DFT results

cubic aluminum phosphide (110) covered by cubic titanium carbide (100) by r2SCAN+rVV10 with HSE06 band edges (remark: this method failed a lab check: a barrier's change between two metals on one substrate) → electron Schottky barrier 0.156 eV, hole Schottky barrier 2.11 eV
monoclinic SrBiO<sub>3</sub>(10-1) covered by cubic hafnium oxide (110) by r2SCAN+rVV10 → ideal work of separation (W<sub>sep</sub>) 2.16 J/m2, shortest film–substrate distance 2.04 Å, interface dipole potential step ΔV 0.338 eV
Ir(111) on HfO2(100) (polar orthorhombic hafnia structure) by r2SCAN+rVV10 with HSE06 band edges → electron Schottky barrier 2.80 eV
monoclinic zinc metasilicate (110) covered by hexagonal lanthanum(0001) by r2SCAN+rVV10 with HSE06 band edges (remark: this method failed a lab check: a barrier's change between two metals on one substrate) → electron Schottky barrier 1.36 eV, hole Schottky barrier 4.19 eV
cementite (CFe<sub>3</sub>) (Pnma, no. 62) by DFT-r2SCAN → enthalpy of formation 0.16 eV/atom [expt.: formation enthalpy = 25.1 kJ/mol (298 K)]
cubic silicon(100) covered by hexagonal calcium monophosphide (10-10) by r2SCAN+rVV10 → shortest film–substrate distance 2.27 Å
R-3m KHoS2(10-14) on P21/c As2Se3(010) by r2SCAN+rVV10 → ideal work of separation (W<sub>sep</sub>) 0.385 J/m2, shortest film–substrate distance 3.15 Å, interface dipole potential step ΔV -0.433 eV
monoclinic SrBi<sub>2</sub>O<sub>4</sub>(100)/orthorhombic tantalum(V) nitride (001) interface by r2SCAN+rVV10 with HSE06 band edges → valence band offset of SrBi<sub>2</sub>O<sub>4</sub> with respect to Ta<sub>3</sub>N<sub>5</sub> -2.10 eV, conduction band offset of SrBi<sub>2</sub>O<sub>4</sub> with respect to Ta<sub>3</sub>N<sub>5</sub> -0.804 eV
interface of LaAl<sub>0.75</sub>Sc<sub>0.25</sub>O<sub>3</sub> with Ba<sub>0.5</sub>Sr<sub>0.5</sub>TiO<sub>3</sub>, coherently strained to (001)-oriented PbZr<sub>0.25</sub>Ge<sub>0.75</sub>O<sub>3</sub> by a dielectric-dependent hybrid+SOC (remark: this method failed a lab check: barrier for electrons) → conduction band offset of Ba<sub>0.5</sub>Sr<sub>0.5</sub>TiO<sub>3</sub> with respect to LaAl<sub>0.75</sub>Sc<sub>0.25</sub>O<sub>3</sub> -2.56 eV
Mo<sub>0.25</sub>W<sub>0.75</sub>Te<sub>2</sub>/HfSeS bilayer by HSE06 with r2SCAN's spin-orbit shift (remark: unreliable, as it has next to no gap) → calculated E<sub>g</sub>(HfSeS) 1.41 eV, calculated E<sub>g</sub>(Mo<sub>0.25</sub>W<sub>0.75</sub>Te<sub>2</sub>) 1.22 eV
two-layer Mg<sub>3</sub>Si<sub>2</sub>O<sub>5</sub>(OH)<sub>4</sub> (bulk space group 185) by r2SCAN+rVV10 (remark: this method failed a lab check: normal stiffness) → layer-breathing force constant per unit area (K<sub>z</sub>) 77.3 GPa/nm
P63/mcm Hf5Ge3(10-10) on Cmce BaB2Se6(001) by r2SCAN+rVV10 → shortest film–substrate distance 2.56 Å, interface dipole potential step ΔV -0.965 eV
tetragonal InGaSb<sub>2</sub>(001) [zincblende (100)]/cubic cuprous oxide (110) interface by r2SCAN+rVV10 with HSE06 band edges → valence band offset of InGaSb<sub>2</sub> with respect to Cu<sub>2</sub>O 1.10 eV, conduction band offset of InGaSb<sub>2</sub> with respect to Cu<sub>2</sub>O -0.744 eV
F-43m GaSb(110) on P3221 SiO2(10-10), fit 3 by r2SCAN+rVV10 with HSE06 band edges → valence band offset of GaSb with respect to SiO<sub>2</sub> 4.10 eV, conduction band offset of GaSb with respect to SiO<sub>2</sub> -3.15 eV
monoclinic indium disilicate (110) covered by cubic NbRh<sub>3</sub>(111) by r2SCAN+rVV10 (remark: this method failed a lab check: work of separation) → ideal work of separation (W<sub>sep</sub>) 2.07 J/m2
Ba<sub>2</sub>O<sub>3</sub>Sr (P-3m1, no. 164) by DFT-r2SCAN → ρ<sub>calc</sub> 5.72 g cm⁻³, decomposition energy (negative if stable) 21 meV/atom, crystal binding energy relative to isolated atoms 5.21 eV/atom
orthorhombic Cu<sub>2</sub>MgSiSe<sub>4</sub>(010) covered by cubic gold(111) by r2SCAN+rVV10 with HSE06 band edges (remark: this method failed a lab check: a barrier's change between two metals on one substrate) → electron Schottky barrier 1.13 eV, hole Schottky barrier 0.987 eV
GeLiS<sub>2</sub> (P-1, no. 2) by DFT-HSE06 → calculated minimum direct band gap 2.98 eV, calculated band gap with SOC 2.98 eV
cubic strontium oxide (100) covered by cubic yttrium dititanate (100) by r2SCAN+rVV10 → ideal work of separation (W<sub>sep</sub>) 1.28 J/m2, shortest film–substrate distance 2.02 Å, interface dipole potential step ΔV 3.39 eV
P-421m AgYTe2(101) on Pnma SnSe(100), fit 2 by r2SCAN+rVV10 → ideal work of separation (W<sub>sep</sub>) 0.276 J/m2, shortest film–substrate distance 3.24 Å, interface dipole potential step ΔV 0.00722 eV
GaAs0.875Sb0.125/Al0.4375Ga0.5625As on AlAs0.875Sb0.125(001) by HSE06+SOC → conduction band offset of Al<sub>0.4375</sub>Ga<sub>0.5625</sub>As with respect to GaAs<sub>0.875</sub>Sb<sub>0.125</sub> 0.405 eV, valence band offset of GaAs<sub>0.875</sub>Sb<sub>0.125</sub> with respect to Al<sub>0.4375</sub>Ga<sub>0.5625</sub>As 0.376 eV, calculated E<sub>g</sub>(GaAs<sub>0.875</sub>Sb<sub>0.125</sub>) 0.956 eV, calculated E<sub>g</sub>(Al<sub>0.4375</sub>Ga<sub>0.5625</sub>As) 1.74 eV
tetragonal CuBSe<sub>2</sub>(110) covered by hexagonal molybdenum ditelluride (0001) by r2SCAN+rVV10 → ideal work of separation (W<sub>sep</sub>) 0.262 J/m2, shortest film–substrate distance 3.52 Å, interface dipole potential step ΔV 0.0564 eV
Rh on CdZnTe2(110) by DFT-r2SCAN → interface energy 0.830 J/m2
orthorhombic disilicon dinitride oxide (110)/tetragonal tin dioxide (100) interface by r2SCAN+rVV10 with HSE06 band edges → valence band offset of Si<sub>2</sub>N<sub>2</sub>O with respect to SnO<sub>2</sub> 0.956 eV, conduction band offset of Si<sub>2</sub>N<sub>2</sub>O with respect to SnO<sub>2</sub> 4.75 eV
orthorhombic InGaN<sub>2</sub>(010) [wurtzite (10-10)]/orthorhombic calcium orthostannate (010) interface by r2SCAN+rVV10 with HSE06 band edges → valence band offset of InGaN<sub>2</sub> with respect to Ca<sub>2</sub>SnO<sub>4</sub> 2.27 eV, conduction band offset of InGaN<sub>2</sub> with respect to Ca<sub>2</sub>SnO<sub>4</sub> -0.609 eV
trigonal dititanium oxide (0001) covered by hexagonal AuSn(0001), coincidence cell 2 by r2SCAN+rVV10 → ideal work of separation (W<sub>sep</sub>) 3.05 J/m2, shortest film–substrate distance 2.64 Å, contact potential V<sub>c</sub> -0.459 eV
rhombohedral thallium bismuth telluride (10-14)/cubic silicon(110) interface by r2SCAN+rVV10 with HSE06 band edges → valence band offset of TlBiTe<sub>2</sub> with respect to Si -0.0549 eV, conduction band offset of TlBiTe<sub>2</sub> with respect to Si -0.974 eV
tetragonal CoPt(101) covered by hexagonal molybdenum phosphide (10-10) by r2SCAN+rVV10 → ideal work of separation (W<sub>sep</sub>) 3.50 J/m2, shortest film–substrate distance 2.21 Å, contact potential V<sub>c</sub> 0.309 eV
cubic zinc selenide (111)A covered by trigonal tin diselenide (0001) by r2SCAN+rVV10 → ideal work of separation (W<sub>sep</sub>) 0.429 J/m2, shortest film–substrate distance 2.68 Å, interface dipole potential step ΔV 0.182 eV
cubic cadmium telluride (100) covered by orthorhombic ZrPtGe(001) by r2SCAN+rVV10 (remark: this method failed a lab check: work of separation) → ideal work of separation (W<sub>sep</sub>) 1.51 J/m2
orthorhombic potassium sulfate (100) covered by cubic silver(111) by r2SCAN+rVV10 with HSE06 band edges (remark: this method failed a lab check: a barrier's change between two metals on one substrate) → electron Schottky barrier 4.33 eV, hole Schottky barrier 3.25 eV
hexagonal silver aluminate (10-10) covered by orthorhombic gallium(111) by r2SCAN+rVV10 → shortest film–substrate distance 1.90 Å, interface dipole potential step ΔV 0.0477 eV